When TiAlO3 (titanium aluminum oxide) (space group R-3) (-0.5% isotropic strain within the (0001) plane) is calculated with MACE-MPA-0 (machine-learned potential), the mean atomic volume is 9.6 Å³ per atom. We ran PBEsol on Ca2YS3 (space group P-3m1) and found that its mean atomic volume is 21.4 Å³ per atom. When ordered Hf0.5Zr0.5Li (space group P4mm) (at the lattice parameters of HfZrAg2) is calculated with r2SCAN, the average nearest-neighbor distance ⟨d_NN⟩ is 2.883 angstrom and the average distance from the Li site to its 14 nearest neighbors is 3.105 angstrom. We ran PBEsol on cesium chloroplatinate (space group Fm-3m) and found that its Hill-averaged Poisson ratio is 0.258, its isotropic aggregate V_P is 2.214 km s⁻¹, its speed of sound (shear waves, polycrystal) is 1.265 km s⁻¹ and its elastic-constant Debye temperature T_D is 135.4 K.